{"formula": "PdNi2B", "sg": "Cmcm", "xc": "MACE-MPA-0 (machine-learned potential)", "atomic volume [A^3/atom]": 11}